Calculated properties

At the r2SCAN level, orthorhombic Mg2PdO4 in #74 shows a √⟨u_a²⟩ of Mg at 298 K of 0.074 Å, an rms vibrational amplitude of Mg in the b direction at 298 K of 0.069 Å, an rms displacement of Mg along c at 298 K of 0.072 Å, a √⟨u_a²⟩ of Pd at 298 K of 0.057 Å, an rms vibrational amplitude of Pd in the b direction at 298 K of 0.049 Å and an rms displacement of Pd along c at 298 K of 0.054 Å.

According to HSE06+SOC, holes in monoclinic Ge(SO4)2 (germanium(IV) sulfate) in #15 (remark: The holes are so heavy that they may hop rather than move in bands, which the calculation assumes) has a S at carrier concentration 1e+18 cm⁻³ and T = 300 K of 799 uV/K, a S at carrier concentration 1e+19 cm⁻³ and T = 300 K of 600 uV/K, a S at carrier concentration 1e+20 cm⁻³ and T = 300 K of 402 uV/K and a S at carrier concentration 1e+21 cm⁻³ and T = 300 K of 204 uV/K.